First-principles data

formula & symmetry & method & density of states N(E) averaged over approximately E$_{F}$ ± 0.4 eV [states/eV per atom] & polycrystalline shear modulus in the Voigt-Reuss-Hill approximation [GPa] & VRH Young's modulus [GPa] & maximum zone-centre phonon frequency ω$_{max}$ of the modelled cell [cm-1] & excess enthalpy over a mechanical mixture of P4/mmm Sc$_{2}$ZrInO and P4/mmm Sc$_{2}$ZrInN [meV per atom] & ν (Hill average) \\
\hline
In2 N1 O1 Sc4 Zr2 & I4/mmm & PBEsol & 0.660 & 68.84 & 174.0 & 542.1 & -5.518 & 0.264 \\